Computed values

[PBE0-D3(BJ) on a saddle from the learned potential OrbMol-v2] gas-phase oxidative addition Ru(Me-amd)2(CO) + HCl → RuH(Me-amd)2Cl(CO), Me-amd: N,N'-dimethylacetamidinate (remark: not checked against measurements; DFT didn't confirm this saddle): relative electronic energy of the singlet TS for step 2 of 2 (separated reactants taken as zero) = -38.9 kJ mol⁻¹
[HSE06+rVV10 on r2SCAN+rVV10 geometries] single iron adatom on suspended monolayer GaSe without defects (remark: not checked against measurements): penetration barrier through the sheet from the most stable site = 1.67 eV